MgHf2Ti (P4/mmm) by HSE → average volume per atom 21.3 Å^3/atom
Heusler Co2FeGe, +1.6% [111] uniaxial strain by AM05+SOC → DOS near E_F (about ±0.2 eV) 1.087 states/eV per atom, largest single-site spin moment (m_max) 2.800 Bohr magnetons, maximum absolute local orbital moment 0.074 Bohr magnetons
ordered Mg0.6Zn0.4S0.2Te0.8 (Cm), keeping the Cd3Zn2STe4 lattice by GGA-PBEsol → calculated direct band gap 1.590 eV
Pd2LaCaAs2 (P-3m1), +1.2% [11-20] uniaxial strain by HSE12s+SOC → DOS near E_F (about ±0.2 eV) 0.219 states/eV per atom, E(ε) − E(0) 1.051 meV atom⁻¹, uniaxial stress σ (positive in tension) 1.288 GPa